DFT results

When the (01-12) surface plane of ScAlCO [R-3m] is calculated with r²SCAN, the IP is 3.6 eV.

We ran r²SCAN+rVV10 on the (001) surface of TiO(SeO4) [P4/n] and found that its IP is 9.4 eV.

We ran r²SCAN+D4 on the (0001) surface plane of BN [P63/mmc] and found that its IP is 5.8 eV.

When the (0001) surface plane of KLa3P2Te2 [R-3m] is calculated with r²SCAN+rVV10, the IP is 2.0 eV.

When the (10-12) surface plane of CsLuTe2 [P-3m1] is calculated with r²SCAN+rVV10, the IP is 4.1 eV.

When the (10-14) surface of Ra2CuO2I [R-3m] is calculated with r²SCAN+rVV10, the IP is 3.6 eV.

We ran r²SCAN+rVV10 on the (0001) surface of CaYCuCl6 [P312] and found that its IP is 5.5 eV.

We ran r²SCAN on the (0001) surface of LiCuTa2S4 [R-3m] and found that its IP is 2.0 eV.

We ran r²SCAN+rVV10 on the (110) surface plane of LaBN2 [Cmc21] and found that its IP is 5.1 eV.

When the (001) surface plane of TlPb2O2Br3 [C2/m] is calculated with optB86b-vdW, the IP is 6.7 eV.

We ran r²SCAN+rVV10 on the (101) surface plane of YScS3 [Pnma] and found that its IP is 5.7 eV.

When the (10-14) surface plane of NaLuO2 [R-3m] is calculated with r²SCAN, the IP is 4.5 eV.

When the (0001) surface plane of β-ZrNBr is calculated with r²SCAN+D4, the IP is 6.5 eV.

When the (0001) surface plane of CsInZr2O6 [P-31m] is calculated with r²SCAN+rVV10, the IP is 4.6 eV.

When the (0001) surface plane of MgAl2Se2S2 [R-3m] is calculated with r²SCAN+rVV10, the IP is 6.7 eV.

When the (0001) surface plane of HfSn2S6 [P-31m] is calculated with r²SCAN+rVV10, the IP is 7.0 eV.

We ran r²SCAN+rVV10 on the (001) surface plane of PtIrBrCl7 [C222] and found that its IP is 7.3 eV.

When the (0001) surface plane of FrHf2N3 [P-3m1] is calculated with r²SCAN+rVV10, the IP is 1.4 eV.

We ran r²SCAN+rVV10 on the (0001) surface plane of MgGaCl3 [R-3] and found that its IP is 6.2 eV.

We ran r²SCAN+D4 on the (001) surface plane of LuOI [P4/nmm] and found that its IP is 6.4 eV.

We ran rev-vdW-DF2 on the (0001) surface plane of 2H-CdI2 [P-3m1] and found that its IP is 6.4 eV.